crystal & space group & case & lab value & method & remark & workfunction [eV] \\
\hline
AgCrTe2 & R-3m & (11-20) surface, 3.9 Å film & - & MGGAC & - & 5.5 \\
AgAl & - & (100) film, about 9 Å thick ({110} on the underlying cubic axes), with Ga for the outermost Al & - & DFT-r2SCAN & - & 4.2 \\
Au6Ag5Ge & Immm & (001) surface, 6.1 Å film & - & DFT-PBEsol & - & 4.8 \\
Zr-Ta-Mo compound ZrTa$_{5}$Mo$_{6}$ & Immm & (001) surface plane, 13.6-Å-thick slab & - & r2SCAN+D3(BJ)+SOC & - & 4.7 \\
Pt-Cu-Zn compound Pt$_{2}$CuZn & I4/mmm & (100) surface plane, 4.0-Å-thick slab & - & SOGGA & - & 5.2 \\
Ti-V-W compound Ti$_{2}$V$_{2}$W$_{3}$ & R$\bar{3}$m & (10$\bar{1}$1) surface plane, 11.2-Å-thick slab & - & DFT-r2SCAN & - & 3.7 \\
indium selenide In$_{3}$Se & R$\bar{3}$m & (10$\bar{1}$0) surface plane, 5.7-Å-thick slab & - & r2SCAN+D3(BJ) & doubtful & 3.9 \\
Ta-Nb-Ru compound Ta$_{2}$NbRu & Fm$\bar{3}$m & (110) surface plane, 6.8-Å-thick slab & - & r2SCAN+SOC & - & 4.6 \\
SbSe$_{2}$ & - & Bi substituting for Sb in a sheet, 1 in every 12 substituted & - & DFT-r2SCAN & - & 5.5 \\
(0001)-oriented ruthenium surface & R$\bar{3}$m & 10.7-Å-thick slab & Ru (P63/mmc): work function = 5.52 eV (single crystal, (0001) face, photoemission) & DFT-r2SCAN & - & 5.0 \\
Nb-Ga-Sn compound Nb$_{5}$GaSn$_{2}$ & C2/c & (001) surface plane, 11.5-Å-thick slab & - & DFT-r2SCAN & - & 4.1 \\
Ba3Al2Ge2 & Immm & (100) surface, 8.6 Å film & - & DFT-PBEsol & - & 2.7 \\